Calculated properties

According to r2SCAN+D3(BJ), a nanosheet of Hf4S10Zr (C2/m) (2 monolayers) has a cleavage energy of 0.36 J/m2. According to optPBE-vdW, the (110) surface of ClKORb2 (Cmcm) (slab thickness = 11.8 Å) (remark: doubtful: it includes the strain energy of another functional's geometry) has a surface energy of 0.35 J/m2.